First-principles data

Compound & Space group & System & Functional & Remark & Result \\
\hline
alpha-gallium nitride & - & interstitial fluorine atom next to a phosphorus substitutional on nitrogen, total magnetic moment 0 μB for q = +1 and 1 μB for q = 0 & r2SCAN & one charge is never the lowest (negative U); one vibration describes it poorly; such barriers missed their lab check, and real ones can be far lower & height of the crossing point above the initial-state minimum in the configuration coordinate diagram, electron capture at q = +1 0.13 eV; classical hole-capture energy barrier from the crossing of the configuration-coordinate curves, initial charge 0 0.03 eV \\
c-boron nitride & - & boron on the nitrogen site, total magnetic moment 1 μB for q = +1 and 2 μB for q = 0 & HSE06 & the spin is unsure; such barriers missed their lab check, and real ones can be far lower & classical hole-capture energy barrier from the crossing of the configuration-coordinate curves, initial charge 0 0.22 eV; hole capture barrier from Marcus theory (initial charge state 0) 0.02 eV \\
monoclinic HfO2 & P21/c & W on Hf's site next to interstitial H, net spin 0 μB at charge +3 and 1 μB at charge +2 & DD-r2SCAN & the pair isn't bound at some charges; the host also self-traps holes; such barriers missed their lab check, and real ones can be far lower & classical hole-capture energy barrier from the crossing of the configuration-coordinate curves, initial charge +2 1.23 eV; hole capture barrier from Marcus theory (initial charge state +2) 1.03 eV \\
silicon-I & - & native silicon interstitial next to substitutional antimony, total magnetic moment 1 μB for q = +2 and 0 μB for q = +1 & DD-r2SCAN & it has rearranged away from the named sites; the pair isn't bound at some charges; from an extrapolated curve; such barriers missed their lab check, and real ones can be far lower & classical hole-capture energy barrier from the crossing of the configuration-coordinate curves, initial charge +1 0.01 eV \\
4H-SiC & P63mc & vanadium (V, which isn't a vacancy) on Si's site next to a vacancy of C, on the hexagonal site of C and the hexagonal site of Si, net spin 0 μB at charge -1 and 1 μB at charge -2, in a metastable form at charge -2 & DD-r2SCAN & from an extrapolated curve; such barriers missed their lab check, and real ones can be far lower & height of the crossing point above the initial-state minimum in the configuration coordinate diagram, electron capture at q = -1 0.12 eV \\
rutile (titanium dioxide) & - & palladium substitutional on titanium, total magnetic moment 0 μB for q = 0 and 1 μB for q = -1 & HSE06 & depends on the cell's size; the host also self-traps holes; such barriers missed their lab check, and real ones can be far lower & classical hole-capture energy barrier from the crossing of the configuration-coordinate curves, initial charge -1 0.20 eV; hole capture barrier from Marcus theory (initial charge state -1) 0.20 eV \\
monoclinic gallium(III) oxide & - & vacancy on the gallium sublattice next to a sulfur substitutional on oxygen, with the Ga site 4-coordinated by O (⟨d⟩ = 1.84 Å) and the O site 3-coordinated by Ga (⟨d⟩ = 1.87 Å), net spin moment 1 μ_B at q = +2, 0 μ_B at q = +1, q = +1 metastable & HISS & it has rearranged away from the named sites; one charge is never the lowest (negative U); the same atoms are lower as another defect; the host also self-traps holes; such barriers missed their lab check, and real ones can be far lower & classical hole-capture energy barrier from the crossing of the configuration-coordinate curves, initial charge +1 0.84 eV; hole capture barrier from Marcus theory (initial charge state +1) 0.58 eV \\
bixbyite In2O3 & Ia-3 & Zn on In's site next to a vacancy of In, on the In site with 6 O neighbours at a mean 2.18 Å and the In site with 6 O neighbours at a mean 2.19 Å, net spin 0 μB at charge -2 and 1 μB at charge -3, in a metastable form at charge -2 & DD-r2SCAN & one charge is never the lowest (negative U); a lower electronic state was found; the pair isn't bound at some charges; one vibration describes it poorly; such barriers missed their lab check, and real ones can be far lower & height of the crossing point above the initial-state minimum in the configuration coordinate diagram, electron capture at q = -2 1.01 eV \\
ordered Hf₀.₅Zr₀.₅O₂ & #7 & interstitial nitrogen atom, N↑ − N↓ equivalent to 0 μB at q = +5 and 1 μB at q = +4, higher-lying local minimum at q = +4 & r2SCAN & a lower electronic state was found; one charge is never the lowest (negative U); an unsure charge correction; one vibration describes it poorly; one charge would lose its carrier to a band; a lower structure may be missing; from an extrapolated curve; such barriers missed their lab check, and real ones can be far lower & height of the crossing point above the initial-state minimum in the configuration coordinate diagram, electron capture at q = +5 0.00 eV \\
Si2N2O & Cmc21 & C on N's site, net spin 0 μB at charge +1 and 1 μB at charge 0 & DD-r2SCAN & such barriers missed their lab check, and real ones can be far lower & classical hole-capture energy barrier from the crossing of the configuration-coordinate curves, initial charge 0 0.00 eV; hole capture barrier from Marcus theory (initial charge state 0) 0.01 eV \\
zinc-blende Si₀.₅Ge₀.₅ & - & germanium divacancy, ordered alloy, total magnetic moment 0 μB for q = 0 and 1 μB for q = -1 & HISS & the same atoms are lower as another defect; the spin is unsure; may be a broken-symmetry spin state; from an extrapolated curve; such barriers missed their lab check, and real ones can be far lower & classical hole-capture energy barrier from the crossing of the configuration-coordinate curves, initial charge -1 0.26 eV \\
monoclinic zirconium dioxide & #14 & carbon substitutional on oxygen, O site in a shell of 3 Zr, mean radius 2.09 Å, charge states +2 and +1 with net moments of 2 μB and 1 μB respectively, the +1 state being metastable & HISS & one charge is never the lowest (negative U); the spin is unsure; the host also self-traps holes; such barriers missed their lab check, and real ones can be far lower & classical hole-capture energy barrier from the crossing of the configuration-coordinate curves, initial charge +1 1.38 eV; hole capture barrier from Marcus theory (initial charge state +1) 1.39 eV \\
low quartz (silica) & - & vacancy on the oxygen sublattice next to a zirconium substitutional on silicon, N↑ − N↓ equivalent to 0 μB at q = +2 and 1 μB at q = +1, higher-lying local minimum at q = +2 & HISS & one charge is never the lowest (negative U); one vibration describes it poorly; such barriers missed their lab check, and real ones can be far lower & classical hole-capture energy barrier from the crossing of the configuration-coordinate curves, initial charge +1 0.00 eV \\
magnesium oxide & #225 & carbon substitutional on oxygen, N↑ − N↓ equivalent to 1 μB at q = +3 and 2 μB at q = +2, higher-lying local minimum at q = +3 & r2SCAN & it has rearranged away from the named sites; one charge is never the lowest (negative U); one vibration describes it poorly; such barriers missed their lab check, and real ones can be far lower & classical hole-capture energy barrier from the crossing of the configuration-coordinate curves, initial charge +2 0.29 eV \\
wurtzite AlN & P63mc & Ca on Al's site next to a vacancy of Al, net spin 2 μB at charge +2 and 1 μB at charge +1 & DD-r2SCAN & the same atoms are lower as another defect; such barriers missed their lab check, and real ones can be far lower & classical hole-capture energy barrier from the crossing of the configuration-coordinate curves, initial charge +1 0.05 eV; hole capture barrier from Marcus theory (initial charge state +1) 0.06 eV \\
α-aluminum oxide & - & tungsten substitutional on aluminum, total magnetic moment 0 μB for q = +3 and 1 μB for q = +2 & HSE06 & the carrier changes its orbital on the way; a lower state was found; such barriers missed their lab check, and real ones can be far lower & classical hole-capture energy barrier from the crossing of the configuration-coordinate curves, initial charge +2 0.27 eV; hole capture barrier from Marcus theory (initial charge state +2) 0.24 eV \\
tetragonal SrTiO3 & I4/mcm & Ag on Ti's site, net spin 1 μB at charge 0 and 2 μB at charge -1 & HSE06 & one charge is never the lowest (negative U); the carrier changes its orbital on the way; depends on the cell's size; may include a distortion of the host itself; such barriers missed their lab check, and real ones can be far lower & height of the crossing point above the initial-state minimum in the configuration coordinate diagram, electron capture at q = 0 0.32 eV; Marcus barrier height for electron trapping at the defect with charge 0 0.43 eV; hole capture barrier from Marcus theory (initial charge state -1) 0.01 eV \\
rhombohedral perovskite LAO & - & manganese substitutional on aluminum, total magnetic moment 3 μB for q = +1 and 4 μB for q = 0 & HSE06 & from an extrapolated curve; such barriers missed their lab check, and real ones can be far lower & height of the crossing point above the initial-state minimum in the configuration coordinate diagram, electron capture at q = +1 0.38 eV \\
wurtzite zinc oxide & - & molybdenum substitutional on zinc, total magnetic moment 0 μB for q = +4 and 1 μB for q = +3 & r2SCAN & an unsure charge correction; one charge would lose its carrier to a band; from an extrapolated curve; such barriers missed their lab check, and real ones can be far lower & height of the crossing point above the initial-state minimum in the configuration coordinate diagram, electron capture at q = +4 0.12 eV \\
rutile tin dioxide & #136 & mercury substitutional on tin, total magnetic moment 1 μB for q = -1 and 0 μB for q = -2 & r2SCAN & such barriers missed their lab check, and real ones can be far lower & height of the crossing point above the initial-state minimum in the configuration coordinate diagram, electron capture at q = -1 0.09 eV; Marcus barrier height for electron trapping at the defect with charge -1 0.09 eV; hole capture barrier from Marcus theory (initial charge state -2) 0.29 eV \\
β-Si3N4 & P63/m & interstitial O next to interstitial O, net spin 0 μB at charge -2 and 1 μB at charge -3, in a metastable form at charge -2 & DD-r2SCAN & a lower electronic state was found; one charge is never the lowest (negative U); the pair isn't bound at some charges; from an extrapolated curve; such barriers missed their lab check, and real ones can be far lower & height of the crossing point above the initial-state minimum in the configuration coordinate diagram, electron capture at q = -2 0.09 eV; Marcus barrier height for electron trapping at the defect with charge -2 0.01 eV \\
C & Fd-3m & Pd on C's site, net spin 0 μB at charge +2 and 1 μB at charge +1 & HISS & such barriers missed their lab check, and real ones can be far lower & classical hole-capture energy barrier from the crossing of the configuration-coordinate curves, initial charge +1 0.99 eV; hole capture barrier from Marcus theory (initial charge state +1) 0.53 eV \\
IGZO & #10 & vacancy on the gallium sublattice next to an aluminum substitutional on gallium, no cation disorder, net spin moment per supercell 1 μB in charge state 0 and 0 μB in charge state -1 & DD-r2SCAN & one charge is never the lowest (negative U); from an extrapolated curve; such barriers missed their lab check, and real ones can be far lower & classical hole-capture energy barrier from the crossing of the configuration-coordinate curves, initial charge -1 0.19 eV \\
cubic gallium arsenide & - & vacancy on the gallium sublattice next to a zinc substitutional on gallium, total magnetic moment 2 μB for q = 0 and 1 μB for q = -1 & r2SCAN & the same atoms are lower as another defect; it has rearranged away from the named sites; the spin is unsure; one vibration describes it poorly; from an extrapolated curve; such barriers missed their lab check, and real ones can be far lower & classical hole-capture energy barrier from the crossing of the configuration-coordinate curves, initial charge -1 0.07 eV \\
cubic Sc2O3 & Ia-3 & Al on Sc's site, on the Sc site with 6 O neighbours at a mean 2.12 Å, net spin 1 μB at charge +1 and 0 μB at charge 0, in a metastable form at charge +1 & HISS & from an extrapolated curve; such barriers missed their lab check, and real ones can be far lower & classical hole-capture energy barrier from the crossing of the configuration-coordinate curves, initial charge 0 0.07 eV; hole capture barrier from Marcus theory (initial charge state 0) 0.08 eV \\
zinc-blende gallium phosphide & - & native gallium interstitial, total magnetic moment 0 μB for q = +1 and 1 μB for q = 0 & HISS & one charge is never the lowest (negative U); one vibration describes it poorly; from an extrapolated curve; such barriers missed their lab check, and real ones can be far lower & height of the crossing point above the initial-state minimum in the configuration coordinate diagram, electron capture at q = +1 0.25 eV; Marcus barrier height for electron trapping at the defect with charge +1 0.13 eV \\
zircon-type hafnium silicate & - & antimony substitutional on hafnium, total magnetic moment 0 μB for q = +1 and 1 μB for q = 0 & HISS & one charge is never the lowest (negative U); from an extrapolated curve; such barriers missed their lab check, and real ones can be far lower & height of the crossing point above the initial-state minimum in the configuration coordinate diagram, electron capture at q = +1 1.10 eV \\
zinc-blende gallium antimonide & #216 & vanadium substitutional on gallium, total magnetic moment 2 μB for q = 0 and 3 μB for q = -1 & r2SCAN & one charge would lose its carrier to a band; from an extrapolated curve; such barriers missed their lab check, and real ones can be far lower & classical hole-capture energy barrier from the crossing of the configuration-coordinate curves, initial charge -1 0.38 eV \\
cubic yttria & - & nitrogen substitutional on oxygen, N↑ − N↓ equivalent to 1 μB at q = +4 and 2 μB at q = +3, higher-lying local minimum at q = +3 & DD-r2SCAN & it has rearranged away from the named sites; one charge is never the lowest (negative U); the host also self-traps holes; such barriers missed their lab check, and real ones can be far lower & classical hole-capture energy barrier from the crossing of the configuration-coordinate curves, initial charge +3 1.55 eV; hole capture barrier from Marcus theory (initial charge state +3) 1.29 eV \\
germanium-I & - & substitutional nitrogen next to substitutional carbon, N↑ − N↓ equivalent to 0 μB at q = -1 and 1 μB at q = -2, higher-lying local minimum at q = -1 & HISS & it has rearranged away from the named sites; one charge is never the lowest (negative U); such barriers missed their lab check, and real ones can be far lower & height of the crossing point above the initial-state minimum in the configuration coordinate diagram, electron capture at q = -1 0.27 eV; Marcus barrier height for electron trapping at the defect with charge -1 0.29 eV; hole capture barrier from Marcus theory (initial charge state -2) 0.39 eV \\
zinc-blende ZnSe & #216 & vacancy on the selenium sublattice, total magnetic moment 1 μB for q = +1 and 0 μB for q = 0 & HSE06 & one charge is never the lowest (negative U); one vibration describes it poorly; such barriers missed their lab check, and real ones can be far lower & height of the crossing point above the initial-state minimum in the configuration coordinate diagram, electron capture at q = +1 0.02 eV \\
hexagonal lanthana & - & cobalt substitutional on lanthanum, total magnetic moment 6 μB for q = +2 and 5 μB for q = +1 & DD-r2SCAN & the same atoms are lower as another defect; the spin is unsure; the host also self-traps holes; from an extrapolated curve; such barriers missed their lab check, and real ones can be far lower & classical hole-capture energy barrier from the crossing of the configuration-coordinate curves, initial charge +1 0.00 eV \\